- Zr2Mn3Ni(10-11) surface [R-3m]: r2SCAN adsorption energy of COOH by r2SCAN -2.85 eV, adsorption energy of HCOO by r2SCAN -3.77 eV, adsorption energy of COOH less that of HCOO by r2SCAN 0.92 eV
- Co2Ni2Cu [P-3m1]: r2SCAN formation energy 0.01 eV/atom